{"formula": "Rb2MgCdF6", "sg": "Fm-3m", "case": "+2% biaxial strain in the (001) plane", "xc": "DFT-PBEsol", "E_strain [meV/atom]": 4.713, "half-trace of the in-plane stress tensor (compression negative) [GPa]": 2.432}
{"formula": "As4Ir3La2Mn", "sg": "P-4m2, tetragonal", "xc": "DFT-r2SCAN", "heat of formation [eV per atom]": -0.94}
{"formula": "CH4N2Te", "sg": "P4/nmm", "xc": "rev-vdW-DF2", "bulk modulus B_0 [GPa]": 18}
{"formula": "Cu3Nb", "sg": "Pm-3m, cubic", "case": "cell parameters taken from NbRu3", "xc": "DFT-PBEsol", "remark": "doubtful", "magnetic moment [Bohr magnetons per atom]": 0.39}
{"formula": "PdSe4Sn", "sg": "P21/c, monoclinic", "xc": "SCAN+rVV10", "cell volume per atom [A^3/atom]": 23.9}
{"formula": "LaBiIn2O6", "sg": "P-6m2", "xc": "LAK", "directionally averaged hole effective mass (harmonic mean) [m0]": 1.905}
{"formula": "C52H46O4", "sg": "P-1", "xc": "r2SCAN+rVV10", "remark": "doubtful: the cell isn't fully relaxed", "conduction-band effective mass [m0]": 8.55}
{"formula": "cubic SrSnO3", "sg": "Pm-3m", "case": "+3% biaxial strain in the (111) plane, other dimensions held", "xc": "CHGNet 0.3.0 (machine-learned potential)", "E_strain [meV/atom]": 22.86, "half-trace of the in-plane stress tensor (compression negative) [GPa]": 7.866}